{"formula": "baddeleyite-type HfO2", "case": "H_{i}-V_{O} pair, at the O site with 4 Hf neighbors (average distance 2.20 Å), spin moment 1 μB in the 0 charge state and 0 μB in the -1 charge state, with the 0 charge state in a metastable structure", "xc": "HSE", "remark": "one charge is never the lowest (negative U); one vibration describes it poorly; the host also self-traps holes; such barriers missed their lab check, and real ones can be far lower", "Marcus capture barrier (hole capture at charge -1) [eV]": 2.04}
{"formula": "baddeleyite (ZrO2)", "case": "Ni_{Zr} center, spin-polarized, total moment 2 μB at charge state 0 and 1 μB at charge state -1", "xc": "DD-r²SCAN", "remark": "the same atoms are lower as another defect; other motions may carry the capture; from an extrapolated curve; such barriers missed their lab check, and real ones can be far lower", "Marcus capture barrier (electron capture at charge 0) [eV]": 1.78}
{"formula": "hexagonal La2O3", "case": "Sn_{La} center, total magnetic moment 0 μB for q = +1 and 1 μB for q = 0, metastable configuration at q = +1", "xc": "DD-r²SCAN", "remark": "one charge is never the lowest (negative U); such barriers missed their lab check, and real ones can be far lower", "Marcus capture barrier (electron capture at charge +1) [eV]": 0.30}